{"formula": "MoO3", "sg": "Pna2_1, no. 33", "case": "applied [001]–[010] shear of +2.25%", "xc": "DFT (LDA)", "electron band mass [m₀]": 0.47}
{"formula": "NaBaTiBiO6", "sg": "F-43m, no. 216", "xc": "DFT (r2SCAN)", "electron band mass [m₀]": 0.34}
{"formula": "CsCuCl3", "sg": "C222_1, no. 20", "case": "biaxially strained by -0.5% in the (001) plane", "xc": "DFT-PBEsol", "electron band mass [m₀]": 3.51}
{"formula": "ScAl4BN6", "sg": "P3m1", "xc": "DFT-PBEsol", "electron band mass [m₀]": 0.76}
{"formula": "Sr2ScTaO6", "sg": "Amm2, no. 38", "case": "applied [001]–[100] shear of +5.4%", "xc": "DFT-PBEsol", "remark": "doubtful: the cell may not be fully relaxed", "electron band mass [m₀]": 0.42}
{"formula": "GeSi2", "sg": "I-4m2, no. 119", "case": "under uniaxial strain of -2% in the [001] direction", "xc": "GLLB-SC", "electron band mass [m₀]": 0.28}
{"formula": "Pb3SeO6", "sg": "Cmcm, no. 63", "xc": "rVV10", "electron band mass [m₀]": 0.65}
{"formula": "Ba2ZrTiO6", "sg": "P4/mmm", "xc": "DFT-PBEsol", "electron band mass [m₀]": 0.58}
{"formula": "K2SeBr6", "sg": "Fm-3m, no. 225", "case": "under uniaxial strain of +2% in the [110] direction", "xc": "r²SCAN+D3(BJ)", "remark": "doubtful", "electron band mass [m₀]": 0.29}
{"formula": "HfSn2S5Se", "sg": "P3m1, no. 156", "xc": "DFT (LDA)", "electron band mass [m₀]": 0.48}
{"formula": "Sn2Ge2SeTe3", "sg": "Cm, no. 8", "case": "under uniaxial strain of -3% in the [001] direction, other dimensions fixed", "xc": "revPBE", "electron band mass [m₀]": 0.19}
{"formula": "GeSi2N4", "sg": "Cc, no. 9", "case": "biaxially strained by -3% in the (001) plane", "xc": "DFT-PBE", "electron band mass [m₀]": 0.61}
{"formula": "ZnGeO3", "sg": "Ibam, no. 72", "case": "same cell size and shape as ZnSiO3", "xc": "DFT-PBE", "electron band mass [m₀]": 0.34}
{"formula": "PbSi4C5", "sg": "R3m, no. 160", "case": "biaxially strained by +2.4% in the (0001) plane", "xc": "PBE+D3", "electron band mass [m₀]": 0.30}
{"formula": "KGe2Br5", "sg": "I4/mcm", "xc": "DFT-PBEsol", "electron band mass [m₀]": 0.33}
{"formula": "Na2Bi2O3Se", "sg": "Imm2", "xc": "PBE+D3(BJ)", "remark": "doubtful", "electron band mass [m₀]": 0.58}
{"formula": "Cd3SSe2", "sg": "Cm, no. 8", "case": "under uniaxial strain of -1% in the [001] direction", "xc": "DFT-PBEsol", "electron band mass [m₀]": 0.07}
{"formula": "InGa3Se3S", "sg": "P3m1, no. 156", "xc": "PBE+D4", "electron band mass [m₀]": 0.12}
{"formula": "Ag6SiMoO8", "sg": "R3, no. 146", "case": "biaxially strained by +2.25% in the (10-10) plane", "xc": "DFT-PBE", "electron band mass [m₀]": 0.57}
{"formula": "Sc4YBN6", "sg": "P3m1, no. 156", "xc": "DFT (r2SCAN)", "electron band mass [m₀]": 0.35}
{"formula": "Hf2S3Se", "sg": "P3m1", "xc": "DFT-PBE", "electron band mass [m₀]": 0.56}
{"formula": "beta-Si3N4", "sg": "P63/m", "case": "-2.25% biaxial strain in the (10-10) plane, other dimensions held", "xc": "GFN1-xTB (tight binding)", "electron band mass [m₀]": 1.22, "observed": "Si3N4 (amorphous): electron mass 0.5 m_e (film, approximate value)"}
{"formula": "Ga2InPAs2", "sg": "I-4m2, no. 119", "xc": "WC", "electron band mass [m₀]": 0.03}
{"formula": "HfSi5N8", "sg": "Pm, no. 6", "xc": "AM05", "electron band mass [m₀]": 0.92}
{"formula": "YScIn2N4", "sg": "Fmmm, no. 69", "case": "under uniaxial strain of +3% in the [010] direction, other dimensions fixed", "xc": "vdW-DF", "electron band mass [m₀]": 0.15}
{"formula": "K2CaC2O6", "sg": "R-3m", "case": "-3% biaxial strain in the (0001) plane", "xc": "DFT (r2SCAN)", "electron band mass [m₀]": 0.77}
{"formula": "BaCaHf2O6", "sg": "P4/mmm, no. 123", "xc": "DFT (r2SCAN)", "electron band mass [m₀]": 0.49}
{"formula": "SrCaZr2O6", "sg": "P4/mmm, no. 123", "xc": "DFT (r2SCAN)", "electron band mass [m₀]": 0.52}
{"formula": "LaScTa2O8", "sg": "P2, no. 3", "case": "same cell size and shape as LaYTa2O8", "xc": "DFT-PBE", "remark": "doubtful", "electron band mass [m₀]": 2.42}
{"formula": "CdZn5O6", "sg": "Pmm2, no. 25", "case": "biaxially strained by +1.6% in the (001) plane", "xc": "DFT-PBEsol", "electron band mass [m₀]": 0.09}
{"formula": "GaYN2", "sg": "P3m1, no. 156", "xc": "DFT-PBE", "electron band mass [m₀]": 0.13}
{"formula": "SrCaPt3O8", "sg": "R3m", "case": "-2.4% uniaxial strain along [11-20], other dimensions held", "xc": "DFT-PBE", "remark": "doubtful", "electron band mass [m₀]": 1.62}